{"compound": "reaction Rh(acac)(cod)* → Rh(acac)* + cod* on Rh(111) precovered with 11.4 Al per nm²", "system": "1.57 nm² cell, acac: acetylacetonate, cod: 1,5-cyclooctadiene", "method": "RPBE//rev-vdW-DF2", "remark": "the layer has a lower arrangement that the search missed; the barrier may be far too high, as the path may not begin at the reactant's lowest pose; the saddle has no imaginary mode on a rigid slab; the surface itself rearranges; the search may have missed a lower arrangement of the layer", "energy of the transition state relative to the gas-phase reactant [eV]": -1.06}
{"compound": "surface reaction MoO₂Br₂_ads → MoO₂Br_ads + Br_ads on Mo(110) with 10.7 × 10¹⁴ cm⁻² of preadsorbed CO", "system": "A = 1.12 nm²", "method": "rev-vdW-DF2", "remark": "this method missed its lab check on clean surfaces' barriers; the saddle has no imaginary mode on a rigid slab; any barrier to entering the layer is left out", "energy of the transition state relative to the gas-phase reactant [eV]": -0.88}